Simulation summary

formula, symmetry, functional, formation energy [eV/atom]
CdV2O5, Pmmn, r2SCAN+rVV10, -2.3